{"compound": "tetragonal (P42/nmc) Hf₀.₅Zr₀.₅O₂ co-doped with La on 3.12% and Sc on 3.12% of the cation sites, with compensating vacancies on 1.56% of the O sites", "system": "stress-free, Hf₁₅Zr₁₅LaScO₆₃ SQS supercell, one configuration", "method": "r2SCAN+rVV10", "remark": "the tetragonal cell is distorted, and is tetragonal only on average", "effective coordination number of Sc": 6.2, "mean interatomic distance from Sc to its bonded neighbors [angstrom]": 2.151, "effective coordination number of O": 3.4, "mean interatomic distance from O to its bonded neighbors [angstrom]": 2.145}
{"compound": "antipolar orthorhombic (Pbca) Hf₀.₅Zr₀.₅O₂ co-doped with 12.5 cat.% Sc and 12.5 cat.% Ta", "system": "stress-free, Hf₁₂Zr₁₂Sc₄Ta₄O₆₄ SQS supercell, one configuration", "method": "r2SCAN+rVV10", "effective coordination number of Sc": 6.7, "mean interatomic distance from Sc to its bonded neighbors [angstrom]": 2.159, "effective coordination number of Hf": 6.8, "mean interatomic distance from Hf to its bonded neighbors [angstrom]": 2.132, "effective coordination number of Zr": 6.8, "mean interatomic distance from Zr to its bonded neighbors [angstrom]": 2.142}
{"compound": "Hf₀.₅Zr₀.₅O₂:Sc (Pca2₁, 6.25% cation-site substitution, 1.56% of O sites vacant for charge balance)", "system": "(001) thin film under +3% biaxial strain, one quasirandom Hf₁₅Zr₁₅Sc₂O₆₃ supercell", "method": "r2SCAN+rVV10", "effective coordination number of Sc": 5.8, "mean interatomic distance from Sc to its bonded neighbors [angstrom]": 2.145, "effective coordination number of Hf": 6.5, "mean interatomic distance from Hf to its bonded neighbors [angstrom]": 2.143, "effective coordination number of Zr": 6.4, "mean interatomic distance from Zr to its bonded neighbors [angstrom]": 2.153}
{"compound": "(Sc, P) co-doped monoclinic HfO₂ (P21/c) with 9.38% Sc and 9.38% P on the cation sites", "system": "stress-free, Hf₂₆Sc₃P₃O₆₄ SQS supercell, one configuration", "method": "r2SCAN+rVV10", "effective coordination number of Sc": 5.9, "mean interatomic distance from Sc to its bonded neighbors [angstrom]": 2.106, "effective coordination number of Hf": 6.3, "mean interatomic distance from Hf to its bonded neighbors [angstrom]": 2.108, "effective coordination number of P": 4.5, "mean interatomic distance from P to its bonded neighbors [angstrom]": 1.629}